Simulation summary

According to HSE06+D3(BJ), COSe in R3m, #160 has a theoretical direct gap E_g,dir of 5.312 eV, an isotropic shear modulus μ (Hill approximation) of 3.88 GPa, a VRH-averaged elastic modulus E of 9.69 GPa, a stiffness matrix element C11 of 9.95 GPa, a stiffness matrix element C12 of 3.78 GPa and a stiffness matrix element C13 of 1.12 GPa.